DFT results

| compound | space group | system | theory | remark | E_f [eV] |
|---|---|---|---|---|---|
| Zr3Pd5 | P4/mmm, #123 | neutral vacant palladium site (Va_{Pd}) (site 1 of 3), 32-site supercell, μ_Zr at the Zr-rich limit | MS1 | doubtful: it includes the strain energy of another functional's geometry | 1.3 |
| ordered In0.75Ga0.25As | P-4m2, #115 | neutral antisite indium on the gallium sublattice (In_{Ga}), 32 atoms per supercell, pure elements as reference | PBEsol | - | 0.1 |